First-principles data

r²SCAN predicts that Hf3CoRu2 in P4/mmm has a formation energy of -0.70 eV atom⁻¹.
r²SCAN predicts that LiSnO(AsO4) in C2/c has a formation energy of -1.76 eV atom⁻¹.
r2SCAN+U gives Na2Co(AsO4)(CO3) in P21/m a formation energy of -1.65 eV atom⁻¹.
r²SCAN gives Hf2AuC in Cmcm a formation energy of -0.84 eV atom⁻¹.
r²SCAN predicts that Ag8As in I4/mmm has a formation energy of 0.05 eV atom⁻¹.
r²SCAN predicts that Cs2PdPt3O6 in R-3m has a formation energy of -0.83 eV atom⁻¹.
r2SCAN+rVV10 gives Y4PtTe2Se in P2/m a formation energy of -1.65 eV atom⁻¹.
r²SCAN predicts that WRu5 in P-62m has a formation energy of -0.03 eV atom⁻¹.
r2SCAN+U predicts that MgMn6SiO12 in I41/acd has a formation energy of -2.32 eV atom⁻¹.
r²SCAN predicts that BaCrCdH6 in P-6m2 has a formation energy of -0.21 eV atom⁻¹.
r2SCAN+rVV10 predicts that Hg2IrF6 in P42/mnm has a formation energy of -1.49 eV atom⁻¹.
r²SCAN predicts that Zr6AuZn5 in Immm has a formation energy of -0.33 eV atom⁻¹.
r²SCAN predicts that V4GaGeC2 in P-6m2 has a formation energy of -0.56 eV atom⁻¹.
r²SCAN predicts that Nb14MoGa in P4/mmm has a formation energy of -0.05 eV atom⁻¹.
r²SCAN gives Pd5CdP in P4/mmm a formation energy of -0.49 eV atom⁻¹.
r²SCAN predicts that WFeNiIr in I-4m2 has a formation energy of -0.14 eV atom⁻¹.
r²SCAN predicts that CaTlH in P4/nmm has a formation energy of -0.52 eV atom⁻¹.
r²SCAN gives Pb2TmSbO6 in C2/c a formation energy of -2.11 eV atom⁻¹.
r²SCAN predicts that BaLaMg2 in P4/mmm has a formation energy of -0.07 eV atom⁻¹.
r²SCAN gives V5MoMn4 in P4/mmm a formation energy of -0.19 eV atom⁻¹.
r²SCAN predicts that NaAuH2 in R-3m has a formation energy of -0.23 eV atom⁻¹.
r2SCAN+rVV10 gives C18H12O4S4 in P-1 a formation energy of -0.14 eV atom⁻¹.
r²SCAN gives NiRhCuIn in F-43m a formation energy of -0.15 eV atom⁻¹.
r²SCAN gives Ca3Pd5Ga6 in Pmmn a formation energy of -0.73 eV atom⁻¹.